Computed values

Q: What does DFT-r2SCAN give for the (001) surface of PbTi2O5 in Pmmn (ending in Pb over 2 O and 2 Ti, from the bulk band edges)?
A: The conduction band minimum below the vacuum level is 2.09 eV.